InGaZnO4 in the amorphous state, O atom (neighbours Ga at 1.83 Å (which has 4 O), Zn at 1.93 Å (4 O), Zn at 1.98 Å (5 O); 3.64 Å from the defect) at an O vacancy holding one H (charge -1; as H on metal; the missing O was bonded to 1 In, 1 Ga and 1 Zn; nearest metals Ga at 1.4 Å, In at 1.7 Å, Zn at 2.2 Å, Zn at 3.3 Å and In at 3.5 Å) | HSE06 on r2SCAN geometries (remark: such values missed their lab check; a learned potential made the glass; metals trap two of the electrons, and in HSE06 such forms are almost never as stable as charge +1) | quadrupole coupling C_Q of ¹⁷O 4.58 MHz | field-gradient asymmetry η 0.39
In-Ga-Zn oxide (amorphous, 10:1:1 metal atomic ratio), O atom (bonded to 3 In and 1 Ga; 3.55 Å from the defect) at interstitial H (charge -1; as H on metal; nearest metals In at 1.8 Å, In at 1.9 Å, Ga at 3.1 Å, Ga at 3.3 Å and In at 3.3 Å) | LAK on r2SCAN geometries (remark: such values missed their lab check; a learned potential made the glass; usually not the lowest form at this charge; includes a lasting rearrangement of the glass) | quadrupole coupling C_Q of ¹⁷O -1.74 MHz